Computed values

With SCAN+rVV10, we obtain for Srᵢ× in cubic BaSrMg₄ in No. 216 (24-atom cell) a DOS within ~0.4 eV of EF of 0.739 states/eV per atom. With PBEsol, we obtain for Si substituting for Ge (4-fold site) in Sr2AgGa4Ge3 in C222 (1 in 9) a DOS within ~0.4 eV of EF of 0.307 states/eV per atom.